Relaxed structures from a DFT study of interstitial N at the threading edge (a-type) dislocation in AlN (P63mc)

They can include metastable forms and reference structures, such as a clean host or a free molecule. Learned potentials proposed many of the starting structures, and made any amorphous part.

The defect in the perfect supercell (Al336N337, charge +2, net moment 1 μB), relaxed in r2SCAN:
673
Lattice="17.088 -18.8346 0 20.1949 18.8346 0 0 0 9.9566" pbc="T T T"
N 16.668 -17.223 1.537
N 15.551 -14.341 1.905
N 18.699 -14.276 1.892
N 21.771 -14.337 1.895
N 10.873 -11.659 1.883
N 17.093 -11.651 1.895
N 23.316 -11.651 1.885
N 13.971 -11.65 1.884
N 20.226 -11.627 1.885
N 9.321 -8.969 1.881
N 12.425 -8.965 1.882
N 15.534 -8.965 1.885
N 18.646 -8.963 1.885
N 21.76 -8.955 1.882
N 24.862 -8.965 1.88
N 7.767 -6.279 1.883
N 10.873 -6.277 1.882
N 13.981 -6.277 1.881
N 17.088 -6.276 1.881
N 20.197 -6.274 1.88
N 23.306 -6.272 1.879
N 26.411 -6.277 1.878
N 29.515 -6.282 1.878
N 6.214 -3.589 1.888
N 9.321 -3.587 1.884
N 12.428 -3.587 1.881
N 15.535 -3.587 1.879
N 18.642 -3.586 1.879
N 21.749 -3.585 1.878
N 24.856 -3.585 1.877
N 27.961 -3.588 1.877
N 31.065 -3.596 1.879
N 35.691 -0.964 1.881
N 1.559 -0.888 1.913
N 4.663 -0.896 1.9
N 7.77 -0.896 1.888
N 10.876 -0.897 1.883
N 13.982 -0.897 1.879
N 17.089 -0.896 1.878
N 20.195 -0.896 1.877
N 23.301 -0.895 1.876
N 26.406 -0.896 1.877
N 29.509 -0.898 1.878
N 32.611 -0.907 1.882
N 3.166 1.806 1.9
N 6.244 1.804 1.888
N 9.333 1.796 1.884
N 12.433 1.794 1.88
N 15.537 1.794 1.878
N 18.642 1.794 1.877
N 21.747 1.794 1.876
N 24.851 1.795 1.876
N 27.951 1.796 1.877
N 31.04 1.8 1.875
N 34.119 1.786 1.88
N 7.78 4.49 1.886
N 10.881 4.485 1.881
N 13.985 4.484 1.878
N 17.09 4.483 1.877
N 20.196 4.484 1.877
N 23.302 4.485 1.877
N 26.407 4.486 1.878
N 29.514 4.487 1.88
N 32.628 4.483 1.887
N 9.328 7.178 1.881
N 12.431 7.173 1.879
N 15.537 7.172 1.877
N 18.643 7.173 1.877
N 21.749 7.174 1.878
N 24.855 7.175 1.879
N 27.962 7.176 1.88
N 10.877 9.865 1.879
N 13.982 9.859 1.878
N 17.09 9.86 1.878
N 20.196 9.861 1.879
N 23.303 9.864 1.88
N 26.409 9.864 1.881
N 15.531 12.541 1.878
N 18.643 12.548 1.881
N 21.748 12.551 1.884
N 24.856 12.552 1.884
N 17.076 15.209 1.877
N 20.196 15.243 1.89
N 23.303 15.233 1.888
N 17.547 -16.772 2.222
Al 13.97 -15.237 2.483
Al 20.241 -15.216 2.494
Al 12.417 -12.547 2.476
Al 15.515 -12.502 2.478
Al 18.685 -12.467 2.482
Al 21.774 -12.534 2.48
Al 10.871 -9.86 2.472
Al 23.313 -9.853 2.473
Al 26.415 -9.863 2.47
Al 13.975 -9.846 2.475
Al 17.09 -9.839 2.478
Al 20.213 -9.831 2.476
Al 9.322 -7.175 2.471
Al 12.427 -7.167 2.472
Al 15.535 -7.163 2.472
Al 18.644 -7.16 2.472
Al 21.755 -7.16 2.471
Al 24.858 -7.17 2.469
Al 27.96 -7.178 2.468
Al 4.671 -4.501 2.477
Al 7.774 -4.489 2.474
Al 10.878 -4.483 2.472
Al 13.983 -4.48 2.47
Al 17.089 -4.477 2.469
Al 20.196 -4.477 2.469
Al 23.302 -4.478 2.468
Al 26.404 -4.485 2.467
Al 29.505 -4.494 2.468
Al 34.119 -1.871 2.471
Al 3.137 -1.838 2.483
Al 6.233 -1.804 2.482
Al 9.332 -1.796 2.474
Al 12.434 -1.793 2.47
Al 15.538 -1.791 2.468
Al 18.642 -1.79 2.467
Al 21.747 -1.79 2.467
Al 24.849 -1.793 2.467
Al 27.949 -1.798 2.467
Al 31.042 -1.811 2.47
Al 4.743 0.891 2.486
Al 7.799 0.895 2.479
Al 10.889 0.896 2.472
Al 13.988 0.897 2.469
Al 17.091 0.898 2.467
Al 20.194 0.898 2.466
Al 23.296 0.898 2.466
Al 26.395 0.896 2.467
Al 29.484 0.893 2.469
Al 32.536 0.879 2.471
Al 6.244 3.599 2.482
Al 9.338 3.59 2.474
Al 12.437 3.587 2.47
Al 15.539 3.586 2.467
Al 18.643 3.586 2.466
Al 21.747 3.587 2.466
Al 24.85 3.588 2.467
Al 27.952 3.589 2.468
Al 31.054 3.594 2.471
Al 7.783 6.286 2.474
Al 10.883 6.279 2.47
Al 13.986 6.275 2.468
Al 17.09 6.274 2.467
Al 20.195 6.274 2.467
Al 23.301 6.276 2.467
Al 26.405 6.278 2.468
Al 29.508 6.282 2.471
Al 12.429 8.964 2.468
Al 15.535 8.962 2.467
Al 18.642 8.961 2.468
Al 21.749 8.962 2.469
Al 24.856 8.965 2.47
Al 27.961 8.969 2.47
Al 13.974 11.646 2.468
Al 17.085 11.646 2.469
Al 20.196 11.646 2.472
Al 23.304 11.65 2.473
Al 26.413 11.654 2.472
Al 15.514 14.319 2.47
Al 18.639 14.327 2.473
Al 21.75 14.33 2.479
Al 20.194 17.015 2.488
Al 17.146 -14.901 2.622
Al 35.418 0.699 2.566
Al 1.854 0.766 2.653
N 13.982 -15.246 4.375
N 20.205 -15.243 4.39
N 12.43 -12.556 4.375
N 15.538 -12.551 4.375
N 21.754 -12.55 4.38
N 18.649 -12.545 4.38
N 10.876 -9.865 4.371
N 13.983 -9.862 4.374
N 17.09 -9.86 4.377
N 20.199 -9.855 4.375
N 23.305 -9.861 4.372
N 26.41 -9.865 4.369
N 9.322 -7.175 4.371
N 12.429 -7.173 4.371
N 15.536 -7.172 4.371
N 18.643 -7.17 4.371
N 21.75 -7.169 4.37
N 24.856 -7.173 4.368
N 27.961 -7.177 4.367
N 4.664 -4.487 4.376
N 7.769 -4.485 4.374
N 10.876 -4.484 4.371
N 13.982 -4.483 4.37
N 17.089 -4.482 4.369
N 20.195 -4.481 4.368
N 23.302 -4.481 4.367
N 26.407 -4.484 4.367
N 29.511 -4.488 4.367
N 3.111 -1.797 4.381
N 6.217 -1.794 4.381
N 9.324 -1.794 4.374
N 12.43 -1.794 4.37
N 15.536 -1.793 4.368
N 18.642 -1.792 4.367
N 21.748 -1.792 4.366
N 24.853 -1.793 4.366
N 27.958 -1.796 4.366
N 31.063 -1.799 4.368
N 34.168 -1.803 4.366
N 4.67 0.898 4.384
N 7.775 0.896 4.377
N 10.879 0.896 4.372
N 13.984 0.896 4.368
N 17.089 0.897 4.366
N 20.195 0.898 4.365
N 23.3 0.897 4.365
N 26.405 0.896 4.366
N 29.51 0.894 4.367
N 32.616 0.891 4.364
N 35.734 0.892 4.385
N 6.222 3.588 4.381
N 9.326 3.587 4.373
N 12.431 3.587 4.369
N 15.537 3.587 4.367
N 18.643 3.587 4.366
N 21.749 3.588 4.366
N 24.855 3.588 4.366
N 27.962 3.587 4.367
N 31.069 3.586 4.371
N 7.771 6.28 4.374
N 10.877 6.277 4.37
N 13.983 6.277 4.367
N 17.09 6.277 4.366
N 20.196 6.278 4.366
N 23.303 6.278 4.367
N 26.41 6.278 4.368
N 29.517 6.278 4.37
N 12.427 8.966 4.368
N 15.535 8.966 4.367
N 18.643 8.967 4.368
N 21.75 8.968 4.369
N 24.857 8.968 4.369
N 27.964 8.969 4.37
N 13.978 11.655 4.367
N 17.087 11.656 4.368
N 20.196 11.657 4.371
N 23.304 11.658 4.372
N 26.411 11.658 4.372
N 15.528 14.343 4.369
N 18.64 14.346 4.373
N 21.751 14.348 4.378
N 20.198 17.034 4.381
N 17.098 -15.227 4.452
N 1.582 0.883 4.48
Al 17.094 -17.042 5.017
Al 15.496 -14.319 4.995
Al 18.695 -14.312 5.008
Al 21.778 -14.333 4.976
Al 10.867 -11.653 4.962
Al 13.971 -11.643 4.968
Al 17.091 -11.639 4.973
Al 20.215 -11.635 4.973
Al 23.318 -11.647 4.965
Al 9.319 -8.967 4.96
Al 12.424 -8.961 4.962
Al 15.534 -8.956 4.965
Al 18.646 -8.954 4.965
Al 21.759 -8.954 4.963
Al 24.862 -8.963 4.96
Al 7.77 -6.281 4.962
Al 10.875 -6.276 4.961
Al 13.982 -6.272 4.96
Al 17.089 -6.269 4.96
Al 20.198 -6.269 4.959
Al 23.305 -6.271 4.958
Al 26.409 -6.277 4.957
Al 29.512 -6.285 4.957
Al 6.222 -3.594 4.967
Al 9.326 -3.589 4.963
Al 12.431 -3.585 4.96
Al 15.536 -3.583 4.958
Al 18.642 -3.582 4.957
Al 21.748 -3.583 4.957
Al 24.853 -3.585 4.956
Al 27.956 -3.591 4.957
Al 31.058 -3.599 4.958
Al 1.561 -0.953 5.01
Al 4.676 -0.905 4.978
Al 7.78 -0.899 4.968
Al 10.882 -0.897 4.962
Al 13.986 -0.896 4.958
Al 17.09 -0.895 4.957
Al 20.194 -0.894 4.956
Al 23.298 -0.895 4.955
Al 26.401 -0.897 4.956
Al 29.501 -0.902 4.958
Al 32.603 -0.911 4.962
Al 35.724 -0.949 4.974
Al 3.165 1.818 5.018
Al 6.242 1.798 4.975
Al 9.337 1.795 4.965
Al 12.436 1.794 4.959
Al 15.539 1.794 4.957
Al 18.642 1.794 4.956
Al 21.746 1.794 4.955
Al 24.849 1.794 4.956
Al 27.949 1.795 4.957
Al 31.045 1.795 4.962
Al 34.135 1.81 4.97
Al 7.786 4.491 4.966
Al 10.885 4.486 4.96
Al 13.987 4.483 4.957
Al 17.091 4.482 4.956
Al 20.195 4.483 4.956
Al 23.299 4.484 4.956
Al 26.403 4.485 4.957
Al 29.504 4.488 4.96
Al 32.604 4.494 4.966
Al 9.331 7.179 4.961
Al 12.433 7.173 4.958
Al 15.537 7.171 4.957
Al 18.643 7.17 4.956
Al 21.748 7.171 4.957
Al 24.853 7.173 4.957
Al 27.958 7.176 4.959
Al 10.877 9.865 4.958
Al 13.981 9.858 4.957
Al 17.088 9.856 4.957
Al 20.195 9.857 4.959
Al 23.303 9.859 4.959
Al 26.409 9.863 4.96
Al 15.529 12.541 4.958
Al 18.639 12.54 4.961
Al 21.75 12.542 4.964
Al 24.859 12.547 4.963
Al 17.077 15.221 4.963
Al 20.194 15.22 4.97
Al 23.31 15.227 4.972
N 15.52 -14.336 6.876
N 18.664 -14.333 6.886
N 21.757 -14.345 6.874
N 10.874 -11.659 6.861
N 13.98 -11.655 6.867
N 17.089 -11.658 6.871
N 20.204 -11.65 6.869
N 23.309 -11.655 6.864
N 9.321 -8.969 6.86
N 12.427 -8.967 6.861
N 15.535 -8.967 6.863
N 18.644 -8.966 6.864
N 21.754 -8.963 6.861
N 24.859 -8.966 6.859
N 7.768 -6.278 6.861
N 10.874 -6.277 6.86
N 13.981 -6.277 6.86
N 17.089 -6.276 6.86
N 20.196 -6.276 6.859
N 23.305 -6.275 6.857
N 26.41 -6.278 6.856
N 29.516 -6.281 6.856
N 6.214 -3.588 6.867
N 9.321 -3.587 6.862
N 12.428 -3.587 6.859
N 15.535 -3.587 6.858
N 18.642 -3.586 6.857
N 21.749 -3.586 6.856
N 24.856 -3.586 6.855
N 27.961 -3.588 6.856
N 31.066 -3.592 6.857
N 1.555 -0.92 6.889
N 4.659 -0.896 6.877
N 7.769 -0.897 6.867
N 10.876 -0.897 6.861
N 13.982 -0.897 6.858
N 17.088 -0.897 6.856
N 20.195 -0.896 6.855
N 23.301 -0.896 6.855
N 26.407 -0.896 6.855
N 29.512 -0.898 6.857
N 32.618 -0.901 6.859
N 35.722 -0.93 6.853
N 3.13 1.805 6.896
N 6.222 1.796 6.873
N 9.326 1.795 6.863
N 12.431 1.794 6.859
N 15.536 1.794 6.856
N 18.642 1.794 6.855
N 21.748 1.794 6.854
N 24.853 1.795 6.855
N 27.957 1.795 6.856
N 31.058 1.794 6.858
N 34.148 1.8 6.85
N 7.774 4.487 6.865
N 10.879 4.484 6.86
N 13.984 4.484 6.857
N 17.09 4.484 6.855
N 20.196 4.484 6.855
N 23.302 4.485 6.855
N 26.408 4.485 6.856
N 29.514 4.485 6.859
N 32.621 4.485 6.865
N 9.325 7.176 6.86
N 12.431 7.173 6.857
N 15.537 7.173 6.856
N 18.643 7.173 6.856
N 21.749 7.174 6.856
N 24.856 7.175 6.857
N 27.962 7.175 6.858
N 10.877 9.865 6.857
N 13.982 9.861 6.856
N 17.089 9.862 6.857
N 20.196 9.863 6.858
N 23.303 9.864 6.859
N 26.409 9.865 6.859
N 15.533 12.548 6.857
N 18.641 12.55 6.86
N 21.749 12.553 6.863
N 24.856 12.554 6.863
N 17.083 15.233 6.86
N 20.194 15.24 6.869
N 23.304 15.243 6.871
N 17.079 -17.043 6.956
Al 17.091 -15.174 7.422
Al 26.414 -9.863 7.448
Al 9.322 -7.174 7.45
Al 12.428 -7.169 7.45
Al 21.753 -7.164 7.449
Al 24.857 -7.171 7.447
Al 27.96 -7.177 7.446
Al 10.878 -4.483 7.45
Al 13.983 -4.48 7.449
Al 17.089 -4.478 7.448
Al 20.196 -4.478 7.447
Al 23.301 -4.48 7.446
Al 26.404 -4.485 7.446
Al 29.507 -4.492 7.446
Al 12.433 -1.793 7.449
Al 15.537 -1.791 7.447
Al 18.642 -1.791 7.446
Al 21.747 -1.791 7.445
Al 24.85 -1.793 7.445
Al 27.951 -1.798 7.446
Al 31.051 -1.805 7.447
Al 35.652 0.849 7.386
Al 1.611 0.863 7.428
Al 13.987 0.897 7.447
Al 17.09 0.898 7.445
Al 20.194 0.898 7.444
Al 23.297 0.897 7.444
Al 26.398 0.896 7.445
Al 29.496 0.893 7.446
Al 32.587 0.887 7.449
Al 12.435 3.587 7.448
Al 15.539 3.586 7.446
Al 18.643 3.586 7.445
Al 21.747 3.587 7.444
Al 24.851 3.587 7.445
Al 27.953 3.588 7.447
Al 10.881 6.278 7.449
Al 13.985 6.276 7.446
Al 17.09 6.275 7.445
Al 20.195 6.275 7.445
Al 23.301 6.276 7.446
Al 26.405 6.278 7.447
Al 29.51 6.281 7.449
Al 12.429 8.965 7.446
Al 15.535 8.962 7.446
Al 18.642 8.962 7.446
Al 21.749 8.963 7.447
Al 24.856 8.965 7.448
Al 27.961 8.969 7.449
Al 13.976 11.65 7.446
Al 17.085 11.648 7.448
Al 20.195 11.648 7.45
Al 15.521 14.332 7.447
Al 13.963 -15.239 7.463
Al 20.222 -15.23 7.483
Al 12.419 -12.548 7.454
Al 15.528 -12.528 7.467
Al 18.655 -12.52 7.467
Al 21.764 -12.542 7.459
Al 10.872 -9.861 7.45
Al 13.978 -9.851 7.453
Al 23.31 -9.856 7.451
Al 17.09 -9.848 7.455
Al 20.204 -9.845 7.454
Al 15.535 -7.165 7.451
Al 18.644 -7.163 7.45
Al 4.669 -4.496 7.456
Al 7.774 -4.488 7.453
Al 3.125 -1.815 7.475
Al 6.227 -1.8 7.459
Al 9.33 -1.796 7.453
Al 34.15 -1.824 7.45
Al 4.694 0.891 7.474
Al 7.786 0.895 7.457
Al 10.885 0.896 7.45
Al 6.233 3.594 7.46
Al 9.334 3.589 7.452
Al 31.055 3.59 7.45
Al 7.779 6.284 7.453
Al 23.305 11.651 7.451
Al 26.412 11.655 7.451
Al 18.636 14.332 7.452
Al 21.751 14.335 7.457
Al 20.191 17.015 7.47
N 17.094 -15.222 9.334
N 10.876 -9.866 9.35
N 26.41 -9.866 9.347
N 9.322 -7.175 9.349
N 12.429 -7.173 9.349
N 15.535 -7.172 9.35
N 18.643 -7.17 9.35
N 21.75 -7.169 9.347
N 24.855 -7.173 9.346
N 27.96 -7.177 9.345
N 10.875 -4.484 9.35
N 13.982 -4.483 9.348
N 17.088 -4.482 9.347
N 20.195 -4.481 9.346
N 23.301 -4.481 9.345
N 26.406 -4.485 9.345
N 29.51 -4.489 9.345
N 12.429 -1.794 9.348
N 15.536 -1.793 9.346
N 18.642 -1.793 9.345
N 21.747 -1.792 9.344
N 24.852 -1.793 9.344
N 27.956 -1.796 9.345
N 31.058 -1.801 9.346
N 34.158 -1.814 9.348
N 35.655 0.85 9.274
N 1.559 0.895 9.345
N 10.879 0.896 9.349
N 13.984 0.896 9.346
N 17.089 0.897 9.345
N 20.195 0.897 9.344
N 23.3 0.897 9.344
N 26.404 0.896 9.344
N 29.504 0.894 9.345
N 32.601 0.889 9.348
N 12.431 3.587 9.347
N 15.537 3.587 9.345
N 18.643 3.587 9.344
N 21.749 3.588 9.344
N 24.855 3.588 9.345
N 27.962 3.588 9.346
N 10.877 6.277 9.348
N 13.983 6.277 9.345
N 17.09 6.277 9.345
N 20.196 6.278 9.345
N 23.303 6.278 9.345
N 26.41 6.279 9.346
N 29.517 6.278 9.348
N 12.427 8.966 9.346
N 15.535 8.966 9.345
N 18.643 8.967 9.346
N 21.75 8.968 9.347
N 24.857 8.969 9.347
N 27.964 8.969 9.348
N 13.977 11.653 9.345
N 17.087 11.656 9.347
N 20.196 11.657 9.349
N 26.411 11.659 9.35
N 15.525 14.338 9.345
Al 17.037 -17.056 9.427
N 13.988 -15.254 9.367
N 20.2 -15.243 9.38
N 12.43 -12.558 9.353
N 15.537 -12.555 9.368
N 21.754 -12.552 9.358
N 18.648 -12.543 9.363
N 13.982 -9.863 9.352
N 17.09 -9.86 9.355
N 20.199 -9.855 9.351
N 23.305 -9.862 9.35
N 4.662 -4.485 9.355
N 7.769 -4.485 9.352
N 3.104 -1.791 9.375
N 6.215 -1.794 9.359
N 9.323 -1.794 9.352
N 4.665 0.897 9.371
N 7.774 0.896 9.355
N 6.219 3.59 9.359
N 9.325 3.587 9.351
N 31.07 3.587 9.35
N 7.771 6.28 9.352
N 23.303 11.659 9.351
N 18.641 14.346 9.352
N 21.748 14.349 9.356
N 20.191 17.044 9.372
Al 15.531 -14.339 9.947
Al 18.662 -14.323 9.941
Al 10.867 -11.655 9.939
Al 13.972 -11.646 9.941
Al 17.091 -11.639 9.947
Al 20.214 -11.636 9.942
Al 23.317 -11.648 9.942
Al 9.319 -8.967 9.938
Al 12.424 -8.961 9.939
Al 15.534 -8.957 9.941
Al 18.647 -8.954 9.941
Al 21.759 -8.954 9.939
Al 24.862 -8.963 9.938
Al 7.77 -6.281 9.94
Al 10.875 -6.276 9.939
Al 13.981 -6.272 9.938
Al 17.089 -6.269 9.938
Al 20.198 -6.269 9.937
Al 23.305 -6.271 9.936
Al 26.409 -6.278 9.935
Al 29.512 -6.285 9.935
Al 6.221 -3.594 9.944
Al 9.326 -3.589 9.941
Al 12.431 -3.585 9.938
Al 15.536 -3.583 9.937
Al 18.642 -3.582 9.935
Al 21.748 -3.583 9.935
Al 24.853 -3.585 9.934
Al 27.955 -3.591 9.934
Al 31.057 -3.601 9.934
Al 7.779 -0.899 9.944
Al 10.882 -0.897 9.939
Al 13.985 -0.896 9.936
Al 17.09 -0.895 9.935
Al 20.194 -0.894 9.934
Al 23.298 -0.895 9.933
Al 26.4 -0.897 9.934
Al 29.499 -0.902 9.934
Al 32.599 -0.913 9.932
Al 35.702 -0.936 9.923
Al 3.126 1.799 9.945
Al 6.237 1.799 9.945
Al 9.336 1.795 9.941
Al 12.436 1.794 9.937
Al 15.539 1.794 9.935
Al 18.642 1.794 9.934
Al 21.746 1.794 9.933
Al 24.848 1.795 9.934
Al 27.946 1.794 9.934
Al 31.04 1.795 9.932
Al 34.135 1.786 9.92
Al 7.784 4.491 9.943
Al 10.884 4.486 9.938
Al 13.987 4.483 9.935
Al 17.091 4.482 9.934
Al 20.195 4.483 9.934
Al 23.299 4.484 9.934
Al 26.402 4.485 9.935
Al 29.505 4.488 9.937
Al 32.61 4.491 9.943
Al 9.331 7.179 9.939
Al 12.433 7.173 9.936
Al 15.537 7.17 9.935
Al 18.643 7.17 9.934
Al 21.748 7.171 9.935
Al 24.853 7.173 9.936
Al 27.958 7.176 9.937
Al 10.877 9.864 9.936
Al 13.981 9.858 9.935
Al 17.088 9.856 9.935
Al 20.195 9.857 9.937
Al 23.302 9.859 9.937
Al 26.409 9.863 9.938
Al 15.528 12.539 9.935
Al 18.64 12.54 9.938
Al 21.749 12.544 9.941
Al 24.858 12.548 9.941
Al 17.074 15.216 9.933
Al 20.193 15.227 9.947
Al 23.306 15.231 9.945
Al 21.773 -14.335 9.953
Al 1.554 -0.904 9.954
Al 4.674 -0.903 9.953
